The reaction Ru(PhEt)(Et-chd) → Ru(PhEt)* + Et-chd* (Ru(PhEt)(Et-chd) = (1-ethyl-1,4-cyclohexadiene)(ethylbenzene)ruthenium) at a full inhibitor layer of bis(dimethylamino)dimethylsilane (bound by SiMe2(NMe2)2 → SiC4H12N* + C2H6N*; 1.1 per nm²), less one molecule per cell, on pristine TiN(100) (1.78 nm² cell, gas at 10 Pa) was studied in transition-state theory on rev-vdW-DF2//r²SCAN+rVV10 (remark: not checked against measurements; from a constrained structure, not a true saddle; its electronic state is in doubt; with estimated vibrations), where its activation energy for reaction out of the adsorbed state from the Arrhenius equation at 250 °C equals 0.77 eV, its log10 of the forward rate constant from the adsorbed state (s⁻¹) at 250 °C equals 5.6, its log10 k$_{r}$ (reverse reaction, k$_{r}$ in s⁻¹) at 250 °C equals -2.7 and its log10 of the reactive sticking coefficient at 250 °C equals -3.4.